First-principles data

[r2SCAN+SOC] RuPt2CuAl2 (space group P-4m2): density of states N(E) averaged over approximately E_F ± 0.4 eV = 0.658 states/eV per atom
[DFT-r2SCAN] Sr2Ag3Zn4Sn (space group P-4m2), neutral missing Ag atom (4-fold site), supercell of 30 atoms: density of states N(E) averaged over approximately E_F ± 0.4 eV = 0.423 states/eV per atom
[DFT (LDA)] Co5CuAl6 (space group Cmmm): density of states N(E) averaged over approximately E_F ± 0.4 eV = 0.566 states/eV per atom, largest single-site spin moment (m_max) = 0.001 Bohr magnetons
[v2-sregTM] Cu2HgPbSe4 (space group Amm2): density of states N(E) averaged over approximately E_F ± 0.4 eV = 0.504 states/eV per atom